Computed values

Ag3Sb in Pmmn, 121Sb Mössbauer spectrum; DFT-r2SCAN; chemical isomer shift of antimony with respect to InSb: -1.17 mm/s; quadrupole coupling eQV_zz at the Sb site: -1.20 mm/s; antimony electric field gradient (Vzz): 2.73 ×10²¹ V/m²; quadrupole asymmetry parameter for antimony: 0.05